compound; symmetry; case; observed; theory; remark; result
NbVCo2Ge2; Pm, monoclinic; neutral vanadium on the niobium site (site 4 of 4), 48-atom cell, from the pure elements; -; r²SCAN+rVV10; -; ΔE_f 0.48 eV
NaSmSe2; R-3m, rhombohedral; -; a = 4.202, c = 20.8 Å (NaFeO2 type); PBEsol; -; "unit cell dimension a 4.205 angstrom; lattice parameter c 20.39 angstrom; crystallographic density D_x 5.287 g/cm3; nearest-neighbor distance averaged over all atoms 2.931 angstrom; smallest interatomic separation 2.897 angstrom"
SrLa4 (110); I4/mmm, tetragonal; 7.8 Å film; -; optB88-vdW; doubtful: it includes the strain energy of another functional's geometry; surface energy 0.88 J m⁻²
Sc2ZrZn; -; (110)-oriented film, about 9 Å thick (on the ordered crystal's own axes); -; PBEsol; -; electron work function 3.55 eV
Mg3La4Ag; P4/mmm, tetragonal; point defect Hg(Ag), 1 in 4; -; HSE06; -; energy of substitution -0.60 eV
Cd2GeAs4; Pnma, orthorhombic; point defect Sb(Cd), 1 in 8; -; optB88-vdW; doubtful: it includes the strain energy of another functional's geometry; energy of substitution 1.17 eV
Hf3ZrSSe7; P3m1, trigonal; point defect Te(Se) (site 7 of 7), 1 in 21; -; HSE06+D3(BJ); doubtful: it includes the strain energy of another functional's geometry; energy of substitution 0.95 eV
PbCdSn2Se4; P-1, triclinic; neutral point defect Cu(i), 32-atom cell, from the pure elements; -; PET-MAD-S 1.6 (machine-learned potential); -; ΔE_f 1.01 eV
Zr8C5N; Immm, orthorhombic; -; -; PET-OMAD-S (machine-learned potential); -; "G_Hill 110.7 GPa; Young's modulus (Voigt–Reuss–Hill average) 272.4 GPa; highest phonon frequency at q = 0 for the cell used in the calculation 617.0 cm^-1; ΔE_mix vs. Cmmm Zr4N3 and Cmmm Zr4C3 -4.341 meV/atom; isotropic Poisson ratio (VRH) 0.231; longitudinal wave speed c_L in a polycrystal 6.900 km s⁻¹"
Cs2MgCdSbAs; I212121; -; -; rev-vdW-DF2; doubtful: it includes the strain energy of another functional's geometry; ΔE_mix vs. P-4m2 Cs2MgCdAs2 and P-4m2 Cs2MgCdSb2 9.583 meV/atom
ScSe2; P-1, triclinic; isolated sheet, 1 layer; -; LDA; -; ionization energy 6.28 eV
In5GaP4Sb2; C222; -; -; HSE12; -; "calculated largest energy gap near the Fermi level 1.210 eV; calculated gap between the highest occupied and lowest unoccupied levels 1.210 eV"
ZrIrPtZn; I-4m2; (100) surface, 10.2 Å film; -; r2SCAN; -; surface energy 2.23 J m⁻²
BaAuIn2Ge; I4mm; (100) surface, 4.7 Å film; -; LDA; -; surface energy 0.81 J m⁻²
Rb2AuCuTe2; -; (100)-oriented film, about 8 Å thick (on the ordered crystal's own axes), with K for the outermost Rb; -; PBEsol+SOC; -; calculated band gap 1.11 eV
CaAg2In5; Immm, orthorhombic; -; -; HSE06; -; N(E) within ~0.4 eV of E_F 0.275 states/eV per atom